DFT results

Crystal & System & Functional & Remark & Final-state (screening) part of the Si 2p shift (relative to the same atom without the defect) [eV] \\
\hline
SiO2 on the polar faces of GaN & Si atom (bonded to 4 O at 1.58 to 1.66 Å; 4.4 Å from the defect's centre; 2.4 Å into the amorphous SiO2 from the interface at the N face (000-1) of GaN) at interstitial H (charge -1; 4.0 Å into the amorphous SiO2 from the interface at the N face (000-1) of GaN) in a stack & PBEsol ΔSCF on HSE06 geometries & atoms' shifts narrowly missed their lab check; one small model of the interface; atoms move off their sites; the frozen core made Si's shifts 12% too large in test molecules & 0.01 \\